[B2GP-PLYP-D3(BJ)//ωB97X-D3(BJ)] the gas-phase dissociative electron attachment e⁻ + RuMeF3 → RuMeF2⁻ + F (remark: not checked against measurements; a ground state's spin is unsure): Eth (thermochemical, 0 K) = 1.32 eV
[PBEsol ΔSCF on r2SCAN+rVV10 geometries] CH3-terminated α-cristobalite SiO2(101) (4.9 Si-CH3/nm²), O atom (in C5H8O2; bonded to C, and to Si of the surface; accepting an H bond from O) of reacted acetylacetone (enol) (turned into C6H11O2 (with CH3 from the slab, on Si)), at a coverage of 0.61/nm² (remark: not checked against measurements; other products may be lower): O 1s BE shift (ref. C-bonded O in Hacac gas) = -0.47 eV